URu2Sn (Fm-3m, cubic) | PBE | largest site-resolved magnetic moment 1.75 μ_B | net magnetization 0.32 T | magnitude of the spin polarisation of the Fermi-level density of states 86 % | FM stabilisation energy against the most favourable competing order 118.9 meV per magnetic atom
Na3Mn2OsO6 (Fddd, orthorhombic) | r2SCAN (remark: the magnetic order is undecided) | largest site-resolved magnetic moment 4.08 μ_B | net magnetization 0.62 T | FM stabilisation energy against the most favourable competing order -96 meV per magnetic atom
LiFeO3 (R3c) | r2SCAN+U | largest site-resolved magnetic moment 2.71 μ_B | net magnetization 0.80 T | FM stabilisation energy against the most favourable competing order 14 meV per magnetic atom
Cr2O5 (P1, triclinic) | r2SCAN+U | largest site-resolved magnetic moment 1.27 μ_B | net magnetization 0.00 T | FM stabilisation energy against the most favourable competing order -3 meV per magnetic atom
YFe2GeSi (I4mm, tetragonal) | r2SCAN | largest site-resolved magnetic moment 2.67 μ_B | net magnetization 0.74 T | magnitude of the spin polarisation of the Fermi-level density of states 11 % | FM stabilisation energy against the most favourable competing order 37 meV per magnetic atom
MnGaO2(OH)·H2O (Pc) | r2SCAN+U+rVV10 | largest site-resolved magnetic moment 4.15 μ_B | net magnetization 0.00 T | FM stabilisation energy against the most favourable competing order -10 meV per magnetic atom
Li2Y2MoO5 (P-1, triclinic) | r2SCAN+U | largest site-resolved magnetic moment 2.12 μ_B | net magnetization 0.00 T
α-PbO2-type MnF2 | r2SCAN+U | largest site-resolved magnetic moment 4.23 μ_B | net magnetization 0.00 T | FM stabilisation energy against the most favourable competing order -18 meV per magnetic atom; vs measured: MnF2 (rutile, P42/mnm): ordered moment 5 μB (for Mn)
FeI2 (C2/m, monoclinic) | r2SCAN+U | largest site-resolved magnetic moment 3.65 μ_B | net magnetization 0.00 T | FM stabilisation energy against the most favourable competing order -1 meV per magnetic atom; vs measured: FeI2 (CdI2 type, P-3m1): ordered moment 3.7 μB (for Fe)
AgV2O5 (C2/m) | r2SCAN | largest site-resolved magnetic moment 0.52 μ_B | net magnetization 0.12 T | FM stabilisation energy against the most favourable competing order 0.0 meV per magnetic atom
Eu2VI6 (R-3, rhombohedral) | PBE | largest site-resolved magnetic moment 6.90 μ_B | net magnetization 0.48 T | FM stabilisation energy against the most favourable competing order 0.0 meV per magnetic atom
AgMn2O4 (Imma, orthorhombic) | r2SCAN+U | largest site-resolved magnetic moment 3.52 μ_B | net magnetization 1.01 T | FM stabilisation energy against the most favourable competing order 12 meV per magnetic atom